{"formula": "oxygen vacancy near the a-HfO₂/a-Al₂O₃ interface", "case": "at a depth of 0.1 Å in amorphous Al₂O₃ from interface 1, with 1 Al and 2 Hf nearest neighbors", "xc": "HSE", "remark": "one site in one model; one charge is only metastable; the glass itself may hold the carrier; this method missed its lab check", "vertical level above valence band of amorphous HfO2 (charge -2 to -1) [eV]": 4.64, "relaxation energy after the vertical transition (charge -2 to -1) [eV]": 0.89, "mass-weighted displacement ΔQ between the charge states (-1/-2) [amu^½ Å]": 3.7}